Calculated properties

1. In-Ga-Zn oxide (amorphous, 1:1:4 metal atomic ratio), O atom (bonded to 2 In and 2 Zn; 2.60 Å from the defect) at an O vacancy holding one H (charge +1; as H on metal; the missing O was bonded to 1 In, 1 Ga and 1 Zn; nearest metals In at 1.8 Å, Zn at 2.5 Å, Ga at 2.6 Å, In at 3.2 Å and Zn at 3.4 Å): r2SCAN meta-GGA (remark: such values missed their lab check; a learned potential made the glass) ¹⁷O NMR quadrupolar coupling parameter C_Q 3.19 MHz, asymmetry parameter η of the electric field gradient tensor 0.82
2. InGaZnO$_4$ (amorphous, quench rate = 3 K/ps), Ga atom (with a share of the trapped electrons; neighbours O at 1.86, 1.92 and 1.99 Å; nearest metal In at 2.73 Å; 1.74 Å from the defect) at an O vacancy holding one H (charge -1; as H on metal; the missing O was bonded to 2 In and 1 Ga; nearest metals Ga at 1.7 Å, In at 1.8 Å, In at 2.2 Å, Ga at 3.3 Å and Zn at 3.5 Å): LAK ΔSCF on r²SCAN geometries (remark: not checked against measurements; a learned potential made the glass; it may ionize in a larger cell; metals trap two of the electrons, and in HSE06 such forms are almost never as stable as charge +1; without the cell's charged background, about 0.2 eV higher per unit of positive charge) ΔBE(Ga 2p) relative to the Ga mean in the defect-free film -0.86 eV
3. hydroxylated monoclinic HfO2(-111), with 2.3 terminal OH and 2.3 bridging OH per nm², band of the skeletal bend at Hf bonded to five O (mixed with the Hf-O stretch of O bonded to two Hf; skeletal bend at Hf bonded to seven O; the higher in wavenumber of 2 such; one mode per cell) at the reacting site after the step O-H* + Hf(OMe)4 → O-Hf(OMe)3* + MeOH, 1.3 nm² cell: DFT (PBEsol) (remark: such values missed their lab check in r2SCAN+rVV10; the product may have lower forms) harmonic frequency ω 530 1/cm
4. [AuCl$_2$]⁻ dissolved in water, S = 0 state in a linear coordination environment: B3LYP-D4/C-PCM with no outer waters maximum harmonic vibrational wavenumber 322 1/cm